r2SCAN predicts that LaGa2 in P6/mmm has a mean density of states in a window of roughly ±0.2 eV centred on EF of 0.453 states/eV per atom and a ⟨vF⟩ of 5.265 10⁵ m/s.